Computed values

## KNa2P in Pmmn
r2SCAN+rVV10 results
mean net atomic charge of K from Bader analysis: 0.71 e
mean net atomic charge of Na from Bader analysis: 0.75 e
mean net atomic charge of P from Bader analysis: -2.21 e